First-principles data

B4-type AlN with 50% of its cation sites occupied by Sc, columnar dopant ordering along the c axis, homogeneous ferroelectric switching via the layered hexagonal (h-BN-like) state, Al24Sc24N48 supercell, zero external stress / LDA / ferroelectric polarization Ps along c, half of the total reversal 2P_s 51.2 μC cm⁻²
wurtzite AlN doped with 16.7% Gd on the cation sites, 0% biaxially strained (0001) film, disorder represented by a single Al40Gd8N48 SQS, concerted polarization flip through the flat-layered hexagonal structure / r2SCAN+rVV10 / ferroelectric polarization Ps along c, half of the total reversal 2P_s 121.3 μC cm⁻² / mean anion displacement relative to the cations 1.172 angstrom / path-averaged dynamical charge of the anion -2.98 e
wurtzite-type AlN, (0001) layer under equibiaxial strain of 0%, domain-wall-free polarity inversion through the h-BN-like layered structure / LDA / ferroelectric polarization Ps along c, half of the total reversal 2P_s 136.0 μC cm⁻²
wurtzite AlN doped with 41.7% Sc on the cation sites, -2% biaxially strained (0001) film, disorder represented by a single Al28Sc20N48 SQS, concerted polarization flip through the flat-layered hexagonal structure / LDA / ferroelectric polarization Ps along c, half of the total reversal 2P_s 113.8 μC cm⁻²
wurtzite GaN doped with 33.3% Sc on the cation sites, σ = 0, Ga32Sc16N48 SQS (one configuration), homogeneous P reversal, wurtzite → h-BN-like → inverted wurtzite / LDA / ferroelectric polarization Ps along c, half of the total reversal 2P_s 118.7 μC cm⁻²
wurtzite AlN doped with 4.17% Gd on the cation sites, σ = 0, Al46Gd2N48 SQS (one configuration), homogeneous P reversal, wurtzite → h-BN-like → inverted wurtzite / r2SCAN+rVV10 / ferroelectric polarization Ps along c, half of the total reversal 2P_s 131.7 μC cm⁻² / mean anion displacement relative to the cations 1.180 angstrom / path-averaged dynamical charge of the anion -2.97 e
wurtzite GaN doped with 33.3% Sc on the cation sites, 0% biaxially strained (0001) film, disorder represented by a single Ga32Sc16N48 SQS, concerted polarization flip through the flat-layered hexagonal structure / PBEsol / ferroelectric polarization Ps along c, half of the total reversal 2P_s 116.8 μC cm⁻²
wurtzite GaN doped with 8.33% Sc on the cation sites, 0% biaxially strained (0001) film, disorder represented by a single Ga44Sc4N48 SQS, concerted polarization flip through the flat-layered hexagonal structure / r2SCAN / ferroelectric polarization Ps along c, half of the total reversal 2P_s 129.8 μC cm⁻²
wurtzite Al0.67Sc0.33N doped with 16.7% B on the cation sites, +2% biaxially strained (0001) film, disorder represented by a single Al24Sc16B8N48 SQS, concerted polarization flip through the flat-layered hexagonal structure / r2SCAN+rVV10 / ferroelectric polarization Ps along c, half of the total reversal 2P_s 88.3 μC cm⁻² / mean anion displacement relative to the cations 0.801 angstrom / path-averaged dynamical charge of the anion -3.05 e
wurtzite AlN doped with 66.7% Ga on the cation sites, σ = 0, Ga32Al16N48 SQS (one configuration), homogeneous P reversal, wurtzite → h-BN-like → inverted wurtzite / PBEsol / ferroelectric polarization Ps along c, half of the total reversal 2P_s 134.7 μC cm⁻²
wurtzite Al0.67Sc0.33N doped with 8.33% Ga on the cation sites, -2% biaxially strained (0001) film, disorder represented by a single Al28Sc16Ga4N48 SQS, concerted polarization flip through the flat-layered hexagonal structure / r2SCAN+rVV10 / ferroelectric polarization Ps along c, half of the total reversal 2P_s 123.9 μC cm⁻² / mean anion displacement relative to the cations 1.198 angstrom / path-averaged dynamical charge of the anion -2.94 e
polar orthorhombic (Pca21) Hf0.5Zr0.5O2, (111) film at +1% biaxial strain, one quasi-random Hf16Zr16O64 cell, uniform polarization reversal with the polar and spacer layers swapping roles / r2SCAN+rVV10 (remark: not checked against measurements) / ferroelectric polarization Ps along c, half of the total reversal 2P_s 51.4 μC cm⁻² / OOP spontaneous polarization 29.6 μC cm⁻²
wurtzite AlN with Sc on 8.33% of the cation sites, stress-free, one quasi-random Al44Sc4N48 cell, uniform polarization reversal through the layered hexagonal structure / LDA / ferroelectric polarization Ps along c, half of the total reversal 2P_s 130.2 μC cm⁻²
wurtzite ZnO doped with 41.7% Mg on the cation sites, σ = 0, Zn28Mg20O48 SQS (one configuration), homogeneous P reversal, wurtzite → h-BN-like → inverted wurtzite / PBEsol / ferroelectric polarization Ps along c, half of the total reversal 2P_s 81.6 μC cm⁻²
wurtzite GaN with B on 4.17% of the cation sites, (0001) film at 0% biaxial strain, one quasi-random Ga46B2N48 cell, uniform polarization reversal through the layered hexagonal structure / PBEsol / ferroelectric polarization Ps along c, half of the total reversal 2P_s 136.1 μC cm⁻²
wurtzite AlN doped with 16.7% B on the cation sites, -2% biaxially strained (0001) film, disorder represented by a single Al40B8N48 SQS, concerted polarization flip through the flat-layered hexagonal structure / r2SCAN / ferroelectric polarization Ps along c, half of the total reversal 2P_s 151.0 μC cm⁻²
wurtzite AlN doped with 33.3% Gd on the cation sites, -1% biaxially strained (0001) film, disorder represented by a single Al32Gd16N48 SQS, concerted polarization flip through the flat-layered hexagonal structure / r2SCAN+rVV10 / ferroelectric polarization Ps along c, half of the total reversal 2P_s 113.8 μC cm⁻² / mean anion displacement relative to the cations 1.215 angstrom / path-averaged dynamical charge of the anion -2.94 e
wurtzite GaN with Sc on 41.7% of the cation sites, (0001) film at -2% biaxial strain, one quasi-random Ga28Sc20N48 cell, uniform polarization reversal through the layered hexagonal structure / r2SCAN+rVV10 / ferroelectric polarization Ps along c, half of the total reversal 2P_s 122.4 μC cm⁻² / mean anion displacement relative to the cations 1.275 angstrom / path-averaged dynamical charge of the anion -2.94 e
wurtzite AlN doped with 16.7% Y on the cation sites, -2% biaxially strained (0001) film, disorder represented by a single Al40Y8N48 SQS, concerted polarization flip through the flat-layered hexagonal structure / r2SCAN / ferroelectric polarization Ps along c, half of the total reversal 2P_s 130.7 μC cm⁻²
wurtzite-type GaN, (0001) layer under equibiaxial strain of -1%, domain-wall-free polarity inversion through the h-BN-like layered structure / r2SCAN+rVV10 / ferroelectric polarization Ps along c, half of the total reversal 2P_s 138.2 μC cm⁻² / mean anion displacement relative to the cations 1.308 angstrom / path-averaged dynamical charge of the anion -2.94 e
wurtzite AlN doped with 37.5% Sc on the cation sites, σ = 0, Al30Sc18N48 SQS (one configuration), homogeneous P reversal, wurtzite → h-BN-like → inverted wurtzite / PBEsol / ferroelectric polarization Ps along c, half of the total reversal 2P_s 105.2 μC cm⁻²
wurtzite Al0.67Sc0.33N doped with 8.33% Y on the cation sites, +2% biaxially strained (0001) film, disorder represented by a single Al28Sc16Y4N48 SQS, concerted polarization flip through the flat-layered hexagonal structure / LDA / ferroelectric polarization Ps along c, half of the total reversal 2P_s 79.9 μC cm⁻²
polar orthorhombic ZrO2 (space group Pca2₁), (001) orientation, -3% biaxial strain, uniform P reversal, SA pathway (O across the cation planes) via Pbcm / r2SCAN (remark: not checked against measurements) / ferroelectric polarization Ps along c, half of the total reversal 2P_s 64.1 μC cm⁻²
wurtzite AlN doped with 8.33% Sc on the cation sites, +2% biaxially strained (0001) film, disorder represented by a single Al44Sc4N48 SQS, concerted polarization flip through the flat-layered hexagonal structure / LDA / ferroelectric polarization Ps along c, half of the total reversal 2P_s 118.9 μC cm⁻²